Simulation summary

r2SCAN meta-GGA run on interstitial hydrogen in an m-HfO2(010) stack contacted on both sides by TiN(001) electrodes, with an O excess of 7.5 nm⁻², 6.6 Å from the electrode's outer plane at interface 1, in the monoclinic HfO2, 9.4×10¹³ per cm² (remark: one site in one model; only one void was searched; not checked against measurements) finished: formation energy with the electron reservoir at the electrode Fermi level and H2 molecules as the atomic reservoir = 0.81 eV
r2SCAN meta-GGA run on V_O defect in a stack of a-ZrO2 sandwiched between TiN(001) electrodes, with added O at an areal density of 5.2 nm⁻², 7.8 Å from the electrode's outer plane at interface 1, in the amorphous ZrO2, at a site bonded to 3 Zr, 8.6×10¹³ per cm² (remark: one site in one model; the defect moves or rebonds away from this site; includes another atom's leaving its site; includes a wider rearrangement of the stack; a lone defect's would differ; not checked against measurements) finished: formation energy with the electron reservoir at the electrode Fermi level and O2 molecules as the atomic reservoir = 2.74 eV, scavenging energy to move this site's O into the electrode (negative if favourable), on an inner site of the electrode's N, which is pushed towards the interface or into it = 2.55 eV, ΔE_scav for O from this site into a N vacancy already present in the electrode (< 0 favourable) = -2.00 eV, segregation energy of this site's O to the nearer interface (negative = segregation favored) = 1.60 eV
LAK run on interstitial F in a stack of orthorhombic Hf0.5Zr0.5O2 between TiN(111) electrodes with 5.6 more O per nm², 7.9 Å from the electrode's outer plane at interface 1, in the orthorhombic Hf0.5Zr0.5O2, 6.3×10¹³ per cm² (remark: one site in one model; only one void was searched; not checked against measurements) finished: formation energy with the electron reservoir at the electrode Fermi level and F2 molecules as the atomic reservoir = -4.34 eV
LAK run on Al on Hf's site in a stack of amorphous HfO2 between TaN(001) electrodes with 4.8 more O per nm², 9.7 Å from the electrode's outer plane at interface 1, in the amorphous HfO2, at a site bonded to 7 O, 8.0×10¹³ per cm² (remark: one site in one model; includes a wider rearrangement of the stack; not checked against measurements) finished: E^f with the electron chemical potential at the electrode Fermi level, referred to elemental fcc Al and hcp Hf = 0.25 eV
HSE06 hybrid DFT run on interstitial H in a stack of amorphous HfO2 between W(110) electrodes with 6.2 more O per nm², 3.8 Å inside the electrode from interface 1, 8.8×10¹³ per cm² (remark: one site in one model; not checked against measurements) finished: formation energy with the electron reservoir at the electrode Fermi level and H2 molecules as the atomic reservoir = 0.74 eV
LAK run on Ti vacancy in a stack of amorphous HfO2 between Ti3AlC(001) electrodes, in the electrode's outer plane at interface 1, at a site bonded to 4 Al + 1 C + 1 O, 7.2×10¹³ per cm² (remark: one site in one model; includes a wider rearrangement of the stack; far spins add noise; not checked against measurements) finished: formation energy at the electrode's Fermi level (against hcp Ti) = 2.60 eV